First-principles data

formula; case; functional; remark; result
loss of SiCl3 from cyclo[C(CH2CH3)(SiCl3)CHCHCHCH](a) to give EtCp(a) + SiCl3(a) on NiSi (Ni/Si-terminated (111) surface); -; RPBE//rev-vdW-DF2; a lower path, on which other bonds change too, may exist; "activation barrier from the adsorbed reactant 1.57 eV; energy of the transition state relative to the gas-phase reactant 1.50 eV"
the reaction CH2C(O)CHC(C)O* → CH2C(CH)O* + CCO* on Ru(10-11); -; rev-vdW-DF2; this method missed its lab check; activation barrier from the adsorbed reactant 1.10 eV
C2H5(a) → CH3CH(a) + H(a) on the Rh(111) facet; -; optB88-vdW//rev-vdW-DF2; the same calculation in rev-vdW-DF2 missed its lab check; activation barrier from the adsorbed reactant 0.41 eV
dissociation of adsorbed SiH3OC(CH3)(CHC(CH3)(O)) into acac* and SiH3* on Mo(111); acac: acetylacetonate; rev-vdW-DF2; "this method missed its lab check; a lower, chelated state may have been missed; it probably has a faster way to split; only an estimate, as no saddle converged"; activation barrier from the adsorbed reactant 0.03 eV
reaction cyclo[CH2CH2CH2CHCH2CH2CHCH]* → cod* + H* on Si-terminated PtSi(011) (axes b < a < c); cod: 1,5-cyclooctadiene; RPBE//rev-vdW-DF2; -; activation barrier from the adsorbed reactant 1.80 eV
process Mo(NH3)Cl4(a) → Mo(HCl)(NH2)Cl3(a) on a β-Mo2N(001) slab terminated by Mo/N; -; RPBE//rev-vdW-DF2; -; activation barrier from the adsorbed reactant 1.42 eV
the reaction HN(CH3)2* → N(CH3)2* + H* on Co/Si-terminated CoSi(100); -; optB88-vdW//rev-vdW-DF2; the same calculation in rev-vdW-DF2 missed its lab check; "activation barrier from the adsorbed reactant 1.16 eV; energy of the transition state relative to the gas-phase reactant -0.35 eV"
the reaction CH3CCHCCH3* → CH3CCHCCH2* + H* on Al/Rh-terminated RhAl(110); -; r2SCAN+rVV10//rev-vdW-DF2; the same calculation in rev-vdW-DF2 missed its lab check; activation barrier from the adsorbed reactant 0.20 eV
dissociation of adsorbed SiH2I into SiH2* and I* on Si-terminated Mo3Si(110); -; RPBE//rev-vdW-DF2; -; activation barrier from the adsorbed reactant 0.24 eV
the reaction CH3* → CH2* + H* on Ir(211); -; rev-vdW-DF2; this method missed its lab check; activation barrier from the adsorbed reactant 0.16 eV
reaction SiHCH3* → CH3* + SiH* on Si-terminated MnP-type RhSi(011) (axes b < a < c); -; optB88-vdW//rev-vdW-DF2; the same calculation in rev-vdW-DF2 missed its lab check; activation barrier from the adsorbed reactant 0.94 eV
reaction SiClI* → SiCl* + I* on Ru/Si-terminated CsCl-type RuSi(110); -; r2SCAN+rVV10//rev-vdW-DF2; the same calculation in rev-vdW-DF2 missed its lab check; activation barrier from the adsorbed reactant 0.03 eV